Task: estimate the HISS result for a B-for-C substitution (BC) (6-fold site) in Al8C3N4 [R-3m, no. 166] (1 of 9 replaced).
Answer: density of states within about 0.4 eV of the Fermi energy 0.057 states/eV per atom